DFT results

When a neutral Se vacancy in a sheet of Sb2SSeTe (20-atom cell) is calculated with DFT (LDA), the E_vac − E_VBM is 4.98 eV.
When a (10-10)-oriented Ga₃NiRh₂Hf₃ surface [#189] (18.4 Å slab) is calculated with SOGGA, the work function is 4.05 eV.